formula & symmetry & system & theory & remark & result \\
\hline
aluminum nitride (AlN) & - & N vacancy adjacent to a Zr dopant on an Al site, charge -1, spin 1/2, about Cs symmetry, nucleus: N with 4 Al at 1.87 to 1.95 Å, 3.52 Å from the atom with the most spin, mean of 2 alike & HSE & - & isotropic ¹⁴N hfcc 24.1 MHz; axial part b of the ¹⁴N hyperfine interaction (A∥ = a_iso + 2b) 2.45 MHz; Voronoi spin population of the atom 0.059 electrons; s-projected spin magnetization within the atom's PAW sphere 0.008 electrons; atomic p spin population ρp (PAW sphere) 0.032 electrons \\
h-boron nitride & P6₃/mmc, No. 194 & H interstitial adjacent to a C dopant on a B site, at the measured lattice, charge +1, spin 1/2, about C3v symmetry, nucleus: N with 3 B at 1.43 to 1.46 Å, 3.23 Å from the atom with the most spin, mean of 3 alike & HSE & this charge is never the stable one & isotropic ¹⁴N hfcc 1.38 MHz; axial part b of the ¹⁴N hyperfine interaction (A∥ = a_iso + 2b) 1.72 MHz; CQ(¹⁴N) -0.09 MHz; Voronoi spin population of the atom 0.033 electrons; s-projected spin magnetization within the atom's PAW sphere 0.001 electrons; atomic p spin population ρp (PAW sphere) 0.024 electrons \\
gallium nitride (GaN) & - & Ca dopant on a Ga site adjacent to a Be dopant on a Ga site, charge -1, spin 1/2, about C1 symmetry, nucleus: N with 1 Be at 1.80 Å, 2 Ga at 1.96 to 1.98 Å and 1 Ca at 2.25 Å, with the most spin & DD-PBE0 on HSE06 geometries & - & isotropic ¹⁴N hfcc 28.2 MHz; axial part b of the ¹⁴N hyperfine interaction (A∥ = a_iso + 2b) 35.7 MHz; CQ(¹⁴N) 3.98 MHz; Voronoi spin population of the atom 0.755 electrons \\